orthorhombic Nb3ZrCN3 (Amm2)
functional: rSCAN
N(E) within ~0.2 eV of EF: 0.284 states/eV per atom

cubic Nb3Zr (Fm-3m)
functional: TPSS
N(E) within ~0.2 eV of EF: 1.690 states/eV per atom
average Fermi velocity: 4.439 10⁵ m/s

cubic Ag4PdCa (F-43m)
functional: optB86b-vdW
N(E) within ~0.2 eV of EF: 0.267 states/eV per atom

NbAgCu4 (F-43m)
functional: WC
N(E) within ~0.2 eV of EF: 0.489 states/eV per atom